DFT results

formula  space group  functional  remark  result
perovskite YGaO3  -  DFT (r2SCAN)  -  volume 11.0 Å³/atom
Na3CrO3F3  R3, rhombohedral  hybrid DFT (HSE06)  -  calculated band gap 4.03 eV
LiLu2Al  Fm-3m, cubic  DFT (r2SCAN)  -  formation energy -0.22 eV/atom
SbTeCl  Pnma, orthorhombic  hybrid DFT (HSE06)  -  calculated band gap 1.61 eV
KCo4(PO4)3  Pnnm  r2SCAN+U  the magnetic order is undecided  largest atomic moment 2.61 μB; magnetisation 0.28 T; lead of parallel spins over the best other order -4 meV per magnetic atom
TlBa2NbO6  Fm-3m, cubic  hybrid DFT (HSE06)  -  magnetic moment 0.00 μB/atom
trigonal Rb2GeF6  -  DFT (r2SCAN)  -  electronic permittivity 2.07; lowest optical vibration at Γ 71 cm⁻¹; highest vibration at Γ, with the longitudinal shift 634 cm⁻¹
Cs2Zn3GaSb4  C222, orthorhombic  r2SCAN+rVV10  -  magnetic moment 0.00 μB/atom
Na4LiAuBi2  P-6m2, hexagonal  HSE06 with spin-orbit coupling  -  band gap by HSE06 with spin-orbit coupling 0.71 eV
CsLiCd2Bi2  P-3m1, trigonal  DFT (r2SCAN)  -  magnetic moment 0.00 μB/atom
K2Al2As2O7  P-3m1  DD-r2SCANH with spin-orbit coupling  -  excess of the least direct gap over the band gap by DD-r2SCANH 0.10 eV
Rb3CuTiSe4  P2/c, monoclinic  DFT (r2SCAN)  -  volume 33.2 Å³/atom
SrTm2UO7  Cmcm  DFT (r2SCAN)  -  shear modulus 70.5 GPa; Young's modulus 180 GPa
RaTeI  P21/c  r2SCAN+rVV10 with independent particles and HSE06's gap, where absorption reaches 1 per μm  by direct transitions alone, 0.42 eV above the indirect gap  photon energy at which absorption reaches 1 per μm 1.86 eV
Na2Li4S3  I4/mmm, tetragonal  r2SCAN+rVV10  -  density 1.89 g/cm³; energy above competing phases 2 meV/atom; cohesive energy 3.44 eV/atom
Ga4P3SCl  Pca21, orthorhombic  r2SCAN+D4  -  formation energy -0.70 eV/atom
Na2PdCl4  C2/m, monoclinic  DD-r2SCANH with spin-orbit coupling  -  excess of the least direct gap over the band gap by DD-r2SCANH 0.25 eV
HfHg  P4/mmm, tetragonal  DFT (PBEsol)  -  magnetic moment 0.00 μB/atom
LaYAg2  Fm-3m  phonons alone in r2SCAN, at 300 K  -  mean free path of electrons at 300 K in r2SCAN 4.8 nm
CdMo6Se8  R-3, rhombohedral  DFT (r2SCAN)  -  redness a* less yellowness b* -7
NaAlSe2  I-42d, tetragonal  hybrid DFT (HSE06)  -  calculated least direct gap 3.67 eV
NbRuAs  F-43m, cubic  DFT (r2SCAN)  without LO-TO splitting  highest zone-center phonon 243 cm-1
TaO2(OH)  Ima2, orthorhombic  r2SCAN+D4  -  volume 12.1 Å³/atom
FeCr2Se4  C2/m, monoclinic  DFT (r2SCAN)  -  hole mass in the lightest direction 1.15 mₑ; hole mass in the heaviest direction 2.00 mₑ; density-of-states mass of the holes 3.59 mₑ; holes' distance to the next band at their edge 0.31 eV; holes' least distance to the next band, among the states near their edge 0.03 eV; distance from the holes' edge to the other spin's 0.00 eV